According to r2SCAN+rVV10, a surface Ir atom (bonded to O and 9 Ir, and to C and Co of the adsorbate; 1.2 Å below the adsorbate-free surface's top heavy atom) beside intact adsorbed Co(CO)3(NO) on Ir(111), with a quarter layer of O in fcc hollows (2×2) (coverage 0.98 per nm²) (remark: partly dissociated, with a bond stretched by over 18%; at best metastable, as a reacted form is lower) has an internuclear distance of the iridium-oxygen bond of 2.07 angstrom, a d$_{min}$(Ir–Ir) of 2.63 angstrom, a d$_{max}$(Ir–Ir) of 2.86 angstrom, a substrate–adsorbate bond distance d(Ir–C) of 2.16 angstrom and a substrate–adsorbate bond distance d(Ir–Co) of 2.52 angstrom.